Calculated properties

Q: What does r2SCAN meta-GGA give for RbBaCuC4 (I4mm)?
A: The cell volume per atom is 24.4 Å^3/atom.

Q: What does r2SCAN+rVV10 give for K3BN2 (I4/mmm)?
A: The net spin moment is 0.00 μB per atom.